DFT results

bare Ru(0001) surface, band of the rock of CH3 bonded to C (mixed with the twist of CH2 bonded to C and Zn; the highest in wavenumber of 4 such; one mode per cell) at the reacting site before the step ZnEt* → Zn* + Et* (earlier: ZnEt2 dissociates at its bond to Et), 1.0 nm² cell
functional: DFT-PBEsol
remark: such values missed their lab check in r2SCAN+rVV10
wave number (harmonic): 1187 cm^-1